Formula, Symmetry, System, Functional, Remark, Result
RhSi, Pnma, "scandium diffusing by the vacancy mechanism, replacing rhodium, paired with a rhodium vacancy, b the shortest and c the longest axis", optB86b-vdW on r²SCAN geometries, not checked against measurements; an upper bound; activation energies built on it missed their lab check, "energy barrier for migration parallel to [010] 2.96 eV; in-plane (001) migration barrier, upper bound 2.96 eV; upper bound on the migration barrier for three-dimensional diffusion 3.49 eV; highest transition-state energy among the impurity hops, referenced to the ground-state impurity–vacancy complex 1.63 eV"
Au, Fm-3m, "C migration by the interstitial mechanism, path: the lowest for long-range travel", GGA-PBEsol, -, migration energy 0.52 eV